When K2SnCl4 (Cmmm) is calculated with r2SCAN+rVV10, the m_e* (DOS) is 3.3 m_0, the CB effective density of states at 300 K is 1.5e+20 cm⁻³, the splitting between the lowest and second-lowest conduction bands is 1.10 eV, the m_h* is 4.1 m_0, the hole density-of-states effective mass is 4.4 m_0 and the valence band effective density of states N_v at 300 K is 2.3e+20 cm⁻³.

We ran r2SCAN+rVV10 on Cs(C2HO4)(C2H2O4)·2H2O (P-1) and found that its m_e* (DOS) is 7.6 m_0, its CB effective density of states at 300 K is 5.3e+20 cm⁻³, its splitting between the lowest and second-lowest conduction bands is 0.30 eV, its m_h* is 21 m_0, its hole density-of-states effective mass is 13 m_0 and its valence band effective density of states N_v at 300 K is 1.1e+21 cm⁻³.

We ran r2SCAN on BaCaV2O7 (barium calcium vanadium oxide) (No. 62) and found that its m_e* (DOS) is 6.4 m_0, its CB effective density of states at 300 K is 4.1e+20 cm⁻³, its splitting between the lowest and second-lowest conduction bands is 0.00 eV, its m_h* is 4.5 m_0, its hole density-of-states effective mass is 5.8 m_0 and its valence band effective density of states N_v at 300 K is 3.5e+20 cm⁻³.

We ran r2SCAN+rVV10 on MgHgSe2 (P-4m2) and found that its m_e* (DOS) is 0.12 m_0, its CB effective density of states at 300 K is 1e+18 cm⁻³, its splitting between the lowest and second-lowest conduction bands is 2.62 eV, its m_h* is 0.85 m_0, its hole density-of-states effective mass is 1.6 m_0 and its valence band effective density of states N_v at 300 K is 4.8e+19 cm⁻³.

When C12H10ClF3O3 (P-1) is calculated with r2SCAN+rVV10, the m_e* (DOS) is 14 m_0, the CB effective density of states at 300 K is 1.3e+21 cm⁻³, the splitting between the lowest and second-lowest conduction bands is 0.19 eV, the m_h* is 30 m_0, the hole density-of-states effective mass is 15 m_0 and the valence band effective density of states N_v at 300 K is 1.5e+21 cm⁻³.

When CdBeTe2 (cadmium beryllium telluride) (No. 26) is calculated with r2SCAN+rVV10, the m_e* (DOS) is 0.52 m_0, the CB effective density of states at 300 K is 9.4e+18 cm⁻³, the splitting between the lowest and second-lowest conduction bands is 0.13 eV, the m_h* is 0.46 m_0, the hole density-of-states effective mass is 0.67 m_0 and the valence band effective density of states N_v at 300 K is 1.4e+19 cm⁻³.

When baddeleyite-type LuOF is calculated with r2SCAN, the m_e* (DOS) is 0.47 m_0, the CB effective density of states at 300 K is 8.1e+18 cm⁻³, the splitting between the lowest and second-lowest conduction bands is 1.02 eV, the m_h* is 2.1 m_0, the hole density-of-states effective mass is 11 m_0 and the valence band effective density of states N_v at 300 K is 9.6e+20 cm⁻³.

When Ba3Al2N4 (barium aluminum nitride) (No. 15) is calculated with r2SCAN, the m_e* (DOS) is 1.2 m_0, the CB effective density of states at 300 K is 3.5e+19 cm⁻³, the splitting between the lowest and second-lowest conduction bands is 0.26 eV, the m_h* is 1.7 m_0, the hole density-of-states effective mass is 4.5 m_0 and the valence band effective density of states N_v at 300 K is 2.4e+20 cm⁻³.

We ran r2SCAN+U on Cs3PbCo2F9 (cesium lead cobalt fluoride) (No. 164) and found that its m_e* (DOS) is 26 m_0, its CB effective density of states at 300 K is 3.3e+21 cm⁻³, its ΔE to next CB (same spin) is 0.65 eV, its m_h* is 30 m_0, its hole density-of-states effective mass is 17 m_0 and its valence band effective density of states N_v at 300 K is 1.7e+21 cm⁻³.

We ran r2SCAN on SmDy3S6 (samarium dysprosium sulfide) (No. 11) and found that its m_e* (DOS) is 0.87 m_0, its CB effective density of states at 300 K is 2e+19 cm⁻³, its splitting between the lowest and second-lowest conduction bands is 0.59 eV, its m_h* is 0.75 m_0, its hole density-of-states effective mass is 1.0 m_0 and its valence band effective density of states N_v at 300 K is 2.6e+19 cm⁻³.

When Zn2NiAsO6 (C2/c) is calculated with r2SCAN+U, the m_e* (DOS) is 5.4 m_0, the CB effective density of states at 300 K is 3.1e+20 cm⁻³, the ΔE to next CB (same spin) is 0.00 eV, the m_h* is 8.3 m_0, the hole density-of-states effective mass is 9.5 m_0 and the valence band effective density of states N_v at 300 K is 7.4e+20 cm⁻³.

When C4H8Cd3N6O10S2 (No. 14) is calculated with r2SCAN+rVV10, the m_e* (DOS) is 0.63 m_0, the CB effective density of states at 300 K is 1.3e+19 cm⁻³, the splitting between the lowest and second-lowest conduction bands is 0.65 eV, the m_h* is 15 m_0, the hole density-of-states effective mass is 16 m_0 and the valence band effective density of states N_v at 300 K is 1.6e+21 cm⁻³.

When Rb3AgCr2O8 (P-3m1) is calculated with r2SCAN, the m_e* (DOS) is 17 m_0, the CB effective density of states at 300 K is 1.7e+21 cm⁻³, the splitting between the lowest and second-lowest conduction bands is 0.02 eV, the m_h* is 20 m_0, the hole density-of-states effective mass is 23 m_0 and the valence band effective density of states N_v at 300 K is 2.8e+21 cm⁻³.

We ran r2SCAN+rVV10 on TlCeSiS4 (No. 2) and found that its m_e* (DOS) is 21 m_0, its CB effective density of states at 300 K is 2.4e+21 cm⁻³, its ΔE to next CB (same spin) is 0.00 eV, its hole density-of-states effective mass is 25 m_0, its valence band effective density of states N_v at 300 K is 3.1e+21 cm⁻³ and its energy separation to the next valence band of the same spin is 0.03 eV.

We ran r2SCAN+rVV10 on C5H9NS2 (No. 2) and found that its m_e* (DOS) is 2.0 m_0, its CB effective density of states at 300 K is 6.8e+19 cm⁻³, its splitting between the lowest and second-lowest conduction bands is 0.39 eV, its m_h* is 5.7 m_0, its hole density-of-states effective mass is 6.2 m_0 and its valence band effective density of states N_v at 300 K is 3.9e+20 cm⁻³.

When Pb2B2O5 (P1) is calculated with r2SCAN, the m_e* (DOS) is 1.4 m_0, the CB effective density of states at 300 K is 3.9e+19 cm⁻³, the splitting between the lowest and second-lowest conduction bands is 0.95 eV, the m_h* is 5.0 m_0, the hole density-of-states effective mass is 5.1 m_0 and the valence band effective density of states N_v at 300 K is 2.9e+20 cm⁻³.

We ran r2SCAN on KCoHfSe3 (potassium cobalt hafnium selenide) (No. 11) and found that its m_e* (DOS) is 0.97 m_0, its CB effective density of states at 300 K is 2.4e+19 cm⁻³, its ΔE to next CB (same spin) is 0.24 eV, its m_h* is 3.0 m_0, its hole density-of-states effective mass is 7.3 m_0 and its valence band effective density of states N_v at 300 K is 5e+20 cm⁻³.

We ran r2SCAN on the Mg-Zr-Rh-In compound MgZrRhIn (No. 216) and found that its m_e* (DOS) is 1.8 m_0, its CB effective density of states at 300 K is 6.2e+19 cm⁻³, its splitting between the lowest and second-lowest conduction bands is 1.21 eV, its m_h* is 0.97 m_0, its hole density-of-states effective mass is 4.5 m_0 and its valence band effective density of states N_v at 300 K is 2.4e+20 cm⁻³.

We ran r2SCAN+rVV10 on InAsSe3S (P1) and found that its m_e* (DOS) is 0.71 m_0, its CB effective density of states at 300 K is 1.5e+19 cm⁻³, its splitting between the lowest and second-lowest conduction bands is 1.40 eV, its m_h* is 0.84 m_0, its hole density-of-states effective mass is 1.4 m_0 and its valence band effective density of states N_v at 300 K is 4.1e+19 cm⁻³.

We ran r2SCAN+rVV10 on Na3NdAc2Te6 (sodium neodymium actinium telluride) (No. 12) and found that its m_e* (DOS) is 1.0 m_0, its CB effective density of states at 300 K is 2.7e+19 cm⁻³, its splitting between the lowest and second-lowest conduction bands is 0.33 eV, its m_h* is 0.94 m_0, its hole density-of-states effective mass is 2.2 m_0 and its valence band effective density of states N_v at 300 K is 8.4e+19 cm⁻³.

We ran r2SCAN+rVV10 on KSnP (potassium tin phosphide) (No. 186) and found that its m_e* (DOS) is 1.3 m_0, its CB effective density of states at 300 K is 3.9e+19 cm⁻³, its splitting between the lowest and second-lowest conduction bands is 0.28 eV, its m_h* is 0.50 m_0, its hole density-of-states effective mass is 1.4 m_0 and its valence band effective density of states N_v at 300 K is 4.2e+19 cm⁻³.

When RbGdCdTe3 (rubidium gadolinium cadmium telluride) (No. 63) is calculated with r2SCAN+rVV10, the m_e* (DOS) is 25 m_0, the CB effective density of states at 300 K is 3.2e+21 cm⁻³, the ΔE to next CB (same spin) is 0.00 eV, the m_h* is 0.55 m_0, the hole density-of-states effective mass is 0.81 m_0 and the valence band effective density of states N_v at 300 K is 1.8e+19 cm⁻³.

We ran r2SCAN on NH4PdCl3 (No. 115) and found that its m_e* (DOS) is 1.4 m_0, its CB effective density of states at 300 K is 4.2e+19 cm⁻³, its ΔE to next CB (same spin) is 1.71 eV, its m_h* is 0.27 m_0, its hole density-of-states effective mass is 1.7 m_0 and its valence band effective density of states N_v at 300 K is 5.4e+19 cm⁻³.

We ran r2SCAN+rVV10 on In3PaBr7 (indium protactinium bromide) (No. 8) and found that its m_e* (DOS) is 9.5 m_0, its CB effective density of states at 300 K is 7.4e+20 cm⁻³, its ΔE to next CB (same spin) is 0.00 eV, its energy of the opposite-spin conduction band minimum above the CBM is 0.53 eV, its hole density-of-states effective mass is 16 m_0 and its valence band effective density of states N_v at 300 K is 1.6e+21 cm⁻³.

When BiCuTe2 (bismuth copper telluride) (No. 62) is calculated with r2SCAN+rVV10, the m_e* (DOS) is 0.90 m_0, the CB effective density of states at 300 K is 2.1e+19 cm⁻³, the splitting between the lowest and second-lowest conduction bands is 0.00 eV, the m_h* is 0.92 m_0, the hole density-of-states effective mass is 1.8 m_0 and the valence band effective density of states N_v at 300 K is 5.9e+19 cm⁻³.

When RbSbB2O6 (No. 9) is calculated with r2SCAN, the m_e* (DOS) is 0.62 m_0, the CB effective density of states at 300 K is 1.2e+19 cm⁻³, the splitting between the lowest and second-lowest conduction bands is 2.61 eV, the m_h* is 4.4 m_0, the hole density-of-states effective mass is 4.4 m_0 and the valence band effective density of states N_v at 300 K is 2.4e+20 cm⁻³.

We ran r2SCAN on LiAgCl2 (lithium silver chloride) (No. 115) and found that its m_e* (DOS) is 0.44 m_0, its CB effective density of states at 300 K is 7.3e+18 cm⁻³, its splitting between the lowest and second-lowest conduction bands is 2.77 eV, its m_h* is 3.5 m_0, its hole density-of-states effective mass is 5.3 m_0 and its valence band effective density of states N_v at 300 K is 3.1e+20 cm⁻³.

When Sr3(BO3)2 (No. 58) is calculated with r2SCAN, the m_e* (DOS) is 0.54 m_0, the CB effective density of states at 300 K is 9.8e+18 cm⁻³, the splitting between the lowest and second-lowest conduction bands is 0.69 eV, the m_h* is 3.4 m_0, the hole density-of-states effective mass is 4.0 m_0 and the valence band effective density of states N_v at 300 K is 2e+20 cm⁻³.

We ran r2SCAN on CeThO4 (P4/mmm) and found that its m_e* (DOS) is 6.0 m_0, its CB effective density of states at 300 K is 3.6e+20 cm⁻³, its splitting between the lowest and second-lowest conduction bands is 0.03 eV, its m_h* is 1.2 m_0, its hole density-of-states effective mass is 3.2 m_0 and its valence band effective density of states N_v at 300 K is 1.4e+20 cm⁻³.

We ran r2SCAN on Li8Sb2Te (No. 71) and found that its m_e* (DOS) is 0.43 m_0, its CB effective density of states at 300 K is 7.1e+18 cm⁻³, its splitting between the lowest and second-lowest conduction bands is 1.53 eV, its m_h* is 0.48 m_0, its hole density-of-states effective mass is 1.4 m_0 and its valence band effective density of states N_v at 300 K is 4.3e+19 cm⁻³.

We ran r2SCAN+rVV10 on KCuAl2Cl8 (R-3) and found that its m_e* (DOS) is 0.44 m_0, its CB effective density of states at 300 K is 7.4e+18 cm⁻³, its splitting between the lowest and second-lowest conduction bands is 1.48 eV, its m_h* is 44 m_0, its hole density-of-states effective mass is 28 m_0 and its valence band effective density of states N_v at 300 K is 3.8e+21 cm⁻³.

When Tl4PuO5 (thallium plutonium oxide) (No. 87) is calculated with r2SCAN, the m_e* (DOS) is 6.4 m_0, the CB effective density of states at 300 K is 4e+20 cm⁻³, the ΔE to next CB (same spin) is 0.03 eV, the m_h* is 4.0 m_0, the hole density-of-states effective mass is 4.5 m_0 and the valence band effective density of states N_v at 300 K is 2.4e+20 cm⁻³.